Simulation summary

Task: estimate the PBEsol result for monoclinic SrAl2O4 (space group C2) (+1.5% (010) biaxial strain, out-of-plane dimension fixed).
Answer: lowest optical phonon frequency at Γ (imaginary shown as negative) 61.98 cm-1, average ε∞ 2.938 and orientationally averaged refractive index in the long-wavelength limit 1.714
Experimentally, unstrained SrAl2O4 (P21) has a refractive index of 1.663 (at 589 nm, greatest principal value).

Task: estimate the r2SCAN+rVV10 result for monoclinic HfZrS2Se2 (space group C2/m).
Answer: lowest optical phonon frequency at Γ (imaginary shown as negative) 58.98 cm-1

Q: What does r2SCAN+rVV10 give for rhombohedral PbP2Te4 (space group R-3m)?
A: The lowest optical phonon frequency at Γ (imaginary shown as negative) is -46.81 cm-1.

Task: estimate the r2SCAN+D3(BJ) result for hexagonal BCl3 (space group P6_3/m) (at 4 GPa).
Answer: lowest optical phonon frequency at Γ (imaginary shown as negative) 75.30 cm-1

Task: estimate the HSE06 result for hexagonal Si2CGe (space group P6_3mc).
Answer: lowest optical phonon frequency at Γ (imaginary shown as negative) 69.47 cm-1

Task: estimate the r²SCAN result for trigonal Mg2CdHgTe4 (space group P3m1) (+2% (0001) biaxial strain, out-of-plane dimension fixed).
Answer: lowest optical phonon frequency at Γ (imaginary shown as negative) 22.39 cm-1

Task: estimate the MACE-MPA-0 (machine-learned potential) result for tetragonal Ba10MgCd (space group I4/mmm).
Answer: lowest optical phonon frequency at Γ (imaginary shown as negative) 26.16 cm-1

Task: estimate the PET-OMat-S (machine-learned potential) result for tetragonal Be5Se2Te3 (space group I-4m2).
Answer: lowest optical phonon frequency at Γ (imaginary shown as negative) 67.90 cm-1, lattice thermal conductivity (κxx + κyy + κzz)/3 at 300 K 34.42 W/(m·K), κph(300 K) perpendicular to the c axis 41.27 W/(m·K) and lattice thermal conductivity (κxx + κyy + κzz)/3 at 300 K with one isotope per element 46.37 W/(m·K)

Q: What does MACE-MPA-0 (machine-learned potential) give for ZrVRu2 (space group P4/mmm)?
A: The lowest optical phonon frequency at Γ (imaginary shown as negative) is -52.40 cm-1.

Task: estimate the PET-OMAD-S (machine-learned potential) result for rhombohedral BaPdZn2 (space group R-3m) (biaxial ε∥ = +3.6%, (0001) plane).
Answer: lowest optical phonon frequency at Γ (imaginary shown as negative) 56.22 cm-1

Task: estimate the r²SCAN result for orthorhombic Pb2Sn2SSe3 (space group Pmm2) (ε_[010] = -1.5%, uniaxial).
Answer: lowest optical phonon frequency at Γ (imaginary shown as negative) -101.8 cm-1

Q: What does r²SCAN give for monoclinic YInSc2Al2N6 (space group Cm)?
A: The lowest optical phonon frequency at Γ (imaginary shown as negative) is 136.0 cm-1, the average ε∞ is 7.522 and the orientationally averaged refractive index in the long-wavelength limit is 2.743.

Q: What does PET-OMAD-S (machine-learned potential) give for rhombohedral Cd3Be2Se2Te3 (space group R3m)?
A: The lowest optical phonon frequency at Γ (imaginary shown as negative) is 20.74 cm-1.

Q: What does MACE-MPA-0 (machine-learned potential) give for Zr5WC3 (space group P3m1)?
A: The lowest optical phonon frequency at Γ (imaginary shown as negative) is 29.88 cm-1.

Q: What does PBEsol give for tetragonal Cu2Co2PtNi (space group P4/mmm) (biaxial ε∥ = +1%, (001) plane)?
A: The lowest optical phonon frequency at Γ (imaginary shown as negative) is 90.31 cm-1.

Q: What does BEEF-vdW give for tetragonal H4NI (space group P4/nmm)?
A: The lowest optical phonon frequency at Γ (imaginary shown as negative) is 47.16 cm-1.

Task: estimate the PBEsol result for rhombohedral CaReF6 (space group R-3) (biaxial ε∥ = +2%, (11-20) plane).
Answer: lowest optical phonon frequency at Γ (imaginary shown as negative) 22.99 cm-1

Task: estimate the PBEsol result for monoclinic TiNbMo2 (space group Pm).
Answer: lowest optical phonon frequency at Γ (imaginary shown as negative) 164.7 cm-1, electron-phonon coupling parameter 0.591 and 300 K electron mean free path 4.725 nm

Task: estimate the vdW-DF3-opt1 result for MgHgTe2 (space group P-4m2) (-0.5% biaxial strain in the (001) plane).
Answer: lowest optical phonon frequency at Γ (imaginary shown as negative) 25.17 cm-1

Q: What does MEAM (force field) give for Mn5Fe (space group P-62m) (+2.25% shear strain between [11-20] and [1-100])?
A: The lowest optical phonon frequency at Γ (imaginary shown as negative) is 112.0 cm-1.

Q: What does rVV10 give for monoclinic GaAl3SeTe5 (space group Pm)?
A: The lowest optical phonon frequency at Γ (imaginary shown as negative) is 19.54 cm-1.

Q: What does PET-OMat-S+D3(BJ) (machine-learned potential) give for orthorhombic Rb2Na2MgZn3As4 (space group Fmm2) (at 1.5 GPa)?
A: The lowest optical phonon frequency at Γ (imaginary shown as negative) is 71.55 cm-1.

Task: estimate the PBEsol result for tetragonal Mg4SeTe3 (space group I-42m).
Answer: lowest optical phonon frequency at Γ (imaginary shown as negative) 54.43 cm-1, average ε∞ 5.437, orientationally averaged refractive index in the long-wavelength limit 2.332 and double refraction (ne − no) 0.004

Q: What does r²SCAN give for BaY2Se3 (space group P-3m1)?
A: The lowest optical phonon frequency at Γ (imaginary shown as negative) is 80.95 cm-1.

Task: estimate the r²SCAN result for hexagonal LaLuO3 (space group P-6m2).
Answer: lowest optical phonon frequency at Γ (imaginary shown as negative) 82.75 cm-1, lattice thermal conductivity (κxx + κyy + κzz)/3 at 300 K 11.80 W/(m·K), κph(300 K) perpendicular to the c axis 9.484 W/(m·K), κL along the c axis at 300 K 16.42 W/(m·K) and lattice thermal conductivity (κxx + κyy + κzz)/3 at 300 K with one isotope per element 11.80 W/(m·K)

Q: What does MACE-MPA-0 (machine-learned potential) give for Ba2TaSnO6 (space group Fm-3m)?
A: The lowest optical phonon frequency at Γ (imaginary shown as negative) is -72.19 cm-1.

Task: estimate the HSE06+D3(BJ) result for BiSbAlS4Br (space group Cm) (-0.8% biaxial strain in the (001) plane).
Answer: lowest optical phonon frequency at Γ (imaginary shown as negative) 57.23 cm-1

Q: What does PBE0 give for tetragonal GdAsO4 (space group I4_1/amd) (shear strain of +3.38% between the [110] and [001] directions)?
A: The lowest optical phonon frequency at Γ (imaginary shown as negative) is 98.93 cm-1.

Q: What does r²SCAN give for orthorhombic Ca4NPTe (space group Cmcm)?
A: The lowest optical phonon frequency at Γ (imaginary shown as negative) is -31.34 cm-1, the average ε∞ is 6.809 and the orientationally averaged refractive index in the long-wavelength limit is 2.609.

Task: estimate the HSE06 result for trigonal InLaPt2Al2 (space group P-3m1).
Answer: lowest optical phonon frequency at Γ (imaginary shown as negative) 56.57 cm-1

Task: estimate the HSE06+D3(BJ) result for monoclinic SO3 (space group P2_1/c) (shear strain of +1.5% between the [001] and [010] directions).
Answer: lowest optical phonon frequency at Γ (imaginary shown as negative) 41.71 cm-1

Task: estimate the MACE-MPA-0 (machine-learned potential) result for tetragonal KRb3Ag4Se4 (space group I4mm).
Answer: lowest optical phonon frequency at Γ (imaginary shown as negative) 34.59 cm-1